First-principles data

Formula & Symmetry & System & Method & Remark & Heat of formation [eV atom⁻¹] & lab value \\
\hline
Hf4Tl2Sn & Cmmm & - & SCAN & doubtful: it includes the strain energy of another functional's geometry & -0.01 & - \\
Sb4SSeTe4 & Cm, no. 8 & freestanding sheet, layer number N = 1 & PBE+D3(BJ) & - & -0.08 & - \\
CsPbBrCl2 perovskite & P4/mmm, no. 123 & - & r2SCAN+D3(BJ) & - & -1.74 & - \\
SiGe3C2O4 & C2, no. 5 & - & MACE-MPA-0+D3(BJ) (machine-learned potential) & - & -1.01 & - \\
NaBa3BiO6 & R-3c & - & LDA & - & -2.41 & - \\
YScInN3 & I4mm, no. 107 & - & r²SCAN & - & -1.31 & - \\
Ge2SnN4 & Pm, no. 6 & - & MS2 & doubtful: it includes the strain energy of another functional's geometry & 0.08 & - \\
TiIrO4 & Cmmm, no. 65 & - & r2SCAN+D3(BJ)-ATM & - & -2.08 & - \\
BaFe2PAs & I4mm, no. 107 & - & LDA & doubtful: it includes the strain energy of another functional's geometry & -0.84 & - \\
Gd2ThFe9 & R3m & - & PET-OMat-S (machine-learned potential) & - & -0.03 & - \\
MgCeLuGe2 & Cmmm, no. 65 & - & r2SCAN+D3(BJ) & doubtful: it includes the strain energy of another functional's geometry & -0.78 & - \\
SnSiO4 & P321 & - & MS2 & doubtful: it includes the strain energy of another functional's geometry & -2.13 & - \\
GeSb2S2Te2 & R3m, no. 160 & freestanding sheet, layer number N = 1 & r2SCAN+rVV10 & - & -0.09 & - \\
Nb5Se2S2 & C2/m, no. 12 & - & optB88-vdW & doubtful: it includes the strain energy of another functional's geometry & -0.82 & - \\
arsenopyrite-type FeSbS & - & - & r²SCAN & doubtful: it includes the strain energy of another functional's geometry & -0.26 & - \\
MgZnGeO4 & C2/m, no. 12 & - & MACE-MPA-0 (machine-learned potential) & - & -2.01 & - \\
Fe2CoAu & Pmmm & - & MACE-MPA-0 (machine-learned potential) & doubtful: it relaxed to a cell whose proportions differ from the given one's by over 8% & 0.11 & - \\
In3Ga2Al2As7 & R3m, no. 160 & - & PBEsol+D3(BJ) & doubtful: it includes the strain energy of another functional's geometry & -0.23 & - \\
ilmenite zinc tin trioxide & - & - & SCAN & doubtful: it includes the strain energy of another functional's geometry & -1.77 & - \\
ordered AlAs0.5Sb0.5 & Pmm2, no. 25 & - & GGA-PBEsol & - & -0.25 & - \\
fluorite-type Al2Au & - & - & MACE-MPA-0 (machine-learned potential) & - & -0.43 & formation enthalpy -30.2 kcal/mol, or -0.437 eV/atom (298 K) \\
SeS5 & C2, no. 5 & - & PBE+D3(BJ) & - & -0.06 & - \\
In3GaPAs3 & Pm, no. 6 & - & GGA-PBEsol & - & -0.22 & - \\
Al3In2GaSe6 & - & sheet & GGA-PBEsol & doubtful: it includes the strain energy of another functional's geometry & -0.59 & - \\